Calculated properties

9R-ZnS
functional: hybrid DFT (HSE06)
lattice constant a: 3.835 Å
lattice constant c: 28.23 Å
density: 4.050 g/cm³
mean distance to the nearest neighbour: 2.349 Å
mean distance from S to its 4 nearest neighbours: 2.350 Å
experiment: a = 3.82, c = 28.08 Å (9R, hexagonal axes), density = 4.13 g/cm³ (matraite (3R), calculated from cell for pure ZnS, X-ray)

wolframite-type MgMoO4 in #13
functional: DFT (PBEsol)
formation energy: -2.34 eV per atom
experiment: MgMoO4 (C2/m): formation enthalpy = -329.9 kcal/mol (298 K)

CsRb3K2As2 in #156, uniaxial strain ε = -2% along [0001]
functional: DFT (r2SCAN)
volume: 41.1 Å³ per atom

CaPt2Zn3 in #191
functional: hybrid DFT (HSE06)
calculated band gap: 0.00 eV